Calculated properties

* SrCdH4F8 [F222, no. 22]: DFT-HSE06 average nearest-neighbor distance around Cd (CN = 8) 2.362 Å
* CdFeGe2O6 [C2/c, no. 15]: DFT-r2SCAN average nearest-neighbor distance around Cd (CN = 8) 2.529 Å
* MgCd5Y3Ag3 [Imm2]: DFT-r2SCAN average nearest-neighbor distance around Cd (CN = 8) 3.038 Å
* MnRh6Cd3In2 [Cmmm, no. 65]: DFT-r2SCAN average nearest-neighbor distance around Cd (CN = 8) 2.756 Å